We ran r2SCAN+D3(BJ) on Mo substituting for Nb in HfTaNbC3 in I4mm (1 in 5) and found that its density of states within about 0.4 eV of the Fermi energy is 0.291 states/eV per atom.
We ran PBE on HfZrNbN3(11-20) surface in P3m1 (d_slab = 9.6 Å) and found that its surface energy is 2.34 J m-2.
When TiGeO4(010) surface in Cmmm (d_slab = 6.4 Å) is calculated with r2SCAN, the ionization potential is 8.22 eV.
When SnGeSi(100) surface in Imm2 (8.3 Å slab, dangling bonds saturated with H) is calculated with PBE+D3 (remark: doubtful: it includes the strain energy of another functional's geometry), the E_surf with the bulk solid and H2 molecules as reference states is 0.262 J m-2.
We ran revPBE+D3(BJ) on a 2D sheet of ordered Sb2S2.5Se0.5 in Cm (2L) (remark: doubtful) and found that its electron affinity (EA) is 4.55 eV.
We ran r2SCAN on a neutral Pb-on-Sn antisite defect in PbSnSSe in Pmm2 (vs. pure elements, 32 atoms/cell) and found that its E_f is -0.54 eV.
We ran PBE on CSi2 in C2/m and found that its formation energy is 0.22 eV/atom.
We ran r2SCAN on Pb2Sn4S3Se3 in Pm and found that its a-axis length is 7.488 angstrom, its b is 4.198 angstrom and its lattice parameter c is 10.80 angstrom.